First-principles data

| Formula | Space group | Method | Formation enthalpy [eV atom⁻¹] |
|---|---|---|---|
| SrIn2ZrN4 | R3m | r2SCAN | -0.80 |